Calculated properties

We ran r2SCAN meta-GGA on MgAuAl (F-43m) and found that its density is 6.95 g/cm³, its energy above competing phases is 65 meV/atom, its cohesive energy is 3.36 eV/atom and its states at Fermi level is 0.38 per eV per atom.
We ran r2SCAN meta-GGA on CaLa2TiO6 (P21/c) and found that its net magnetic moment is 0.00 μB/atom.
We ran r2SCAN+U on Mn2AlSbO6 (R3) and found that its net magnetic moment is 0.00 μB/atom.
When MnSeO4 (Cmcm) is calculated with HSE06 hybrid DFT, the calculated least direct gap is 3.70 eV.
When GdMgN2 (R-3m) is calculated with DFT (PBE), the shear modulus is 66 GPa and the Young's modulus is 168 GPa.
We ran r2SCAN meta-GGA on the (110) surface of B2 AuZn (Pm-3m) and found that its surface energy is 0.90 J/m2.
We ran DFT (PBE) on LaFe3 (P6_3/mmc) and found that its largest atomic moment is 2.00 μB, its magnetisation is 0.80 T, its size of the spin polarisation at Fermi level is 35 % and its lead of parallel spins over the best other order is 5 meV per magnetic atom.
We ran DFT (PBE) on CsCl-type TiZn and found that its net magnetic moment is 0.00 μB/atom.
When RbK2OI (P4/mmm) is calculated with HSE06 hybrid DFT, the calculated least direct gap is 1.97 eV.
When Mn2O3 (Iba2) is calculated with r2SCAN+U, the net magnetic moment is 0.00 μB/atom.
When CsFe2O4 (Cm) is calculated with r2SCAN+U, the largest atomic moment is 3.41 μB, the magnetisation is 0.00 T and the lead of parallel spins over the best other order is -160 meV per magnetic atom.
We ran DFT (PBE) on Hf3Ga11 (P4/mmm) and found that its volume is 17.8 Å³/atom.
We ran r2SCAN meta-GGA on Y7Ni8Zn14 (Fm-3m) and found that its net magnetic moment is 0.00 μB/atom.
We ran HSEsol on CsNaBaBr4 (Pnma) and found that its calculated least direct gap is 4.98 eV, its density is 3.34 g/cm³ and its energy above competing phases is 101 meV/atom.
We ran r2SCAN meta-GGA on UNi2B2C (I4/mmm) and found that its net magnetic moment is 0.00 μB/atom.
When ZnFe4S5 (P4/n) is calculated with r2SCAN meta-GGA, the calculated band gap is 0.91 eV.
We ran r2SCAN meta-GGA on HfTa2B7 (C2/m) and found that its density is 11.23 g/cm³, its cohesive energy is 7.28 eV/atom and its states at Fermi level is 0.24 per eV per atom.
We ran DFT (PBE) on SbB3O6 (Cc) and found that its net magnetic moment is 0.00 μB/atom.
We ran HSE06 hybrid DFT on Na3LuI6 (C2) and found that its calculated least direct gap is 4.46 eV.
We ran HSE06 hybrid DFT on Li2(OH)Cl (Cmcm) and found that its calculated band gap is 7.08 eV.
We ran r2SCAN meta-GGA on CsP3O8 (P1) and found that its calculated least direct gap is 5.81 eV.
We ran r2SCAN meta-GGA on AgBSe2 (I-42d) and found that its density is 6.01 g/cm³.
We ran HSEsol on Na4InBr5 (I4/m) and found that its net magnetic moment is 0.00 μB/atom.
When Sn(SeO3)2 (Pa-3) is calculated with r2SCAN meta-GGA, the density is 4.45 g/cm³, the energy above competing phases is -46 meV/atom and the cohesive energy is 3.96 eV/atom. As measured, it has a density of 4.534 g/cm³ (α, cubic, single crystal, calculated from X-ray cell).
When K2BiAuO4 (P-1) is calculated with r2SCAN meta-GGA, the shear modulus is 15 GPa and the Young's modulus is 40 GPa.
We ran r2SCAN meta-GGA on ScVN2 (P6_3/mmc) and found that its bulk modulus is 272 GPa.
We ran r2SCAN meta-GGA on YNi5GeSi2 (Cmcm) and found that its formation energy is -0.63 eV/atom.
We ran r2SCAN meta-GGA on Na3Ir4Pd2B6 (C222) and found that its net magnetic moment is 0.00 μB/atom.
When Sr2NF (Fd-3m) is calculated with r2SCAN meta-GGA, the electronic permittivity by r2SCAN is 4.29.
We ran r2SCAN+rVV10 on CoRuP (Pnma) and found that its largest atomic moment is 1.02 μB, its magnetisation is 0.55 T, its size of the spin polarisation at Fermi level is 55 % and its lead of parallel spins over the best other order is 50.1 meV per magnetic atom.
We ran r2SCAN meta-GGA on Ba4Mn2Fe2O9 (C2) and found that its volume is 15.3 Å³/atom.
We ran r2SCAN+U on Sr2VO4 (P2_1/c) and found that its density is 4.54 g/cm³ and its energy above competing phases is 20 meV/atom.